{"formula": "Ni9 W1 Zn2", "sg": "I4/mmm, tetragonal", "case": "(001)-oriented surface", "xc": "r²SCAN", "E_surf [J m-2]": 2.00}
{"formula": "Ba3 Ge1 O5", "sg": "P4/ncc, tetragonal", "xc": "HSE", "calculated energy gap [eV]": 4.73}
{"formula": "Co20 Se42 Ta1", "sg": "R-3, rhombohedral", "case": "scheme: MBD-FI, parts: layers", "xc": "HSE06 without dispersion (on r2SCAN+rVV10's structures)", "exfoliation energy (HSE06, no vdW correction) [meV/Å²]": 4.8}
{"formula": "Rb2KVSe3S", "sg": "Pnma", "xc": "r2SCAN+rVV10", "shear modulus [GPa]": 7, "E [GPa]": 19}